CaI6Sr2, neutral point defect Vac(Sr) in a sheet, 45-atom cell by PBEsol -> total spin magnetic moment of the cell 2 μB, highest spin moment of any atom 0.382 μB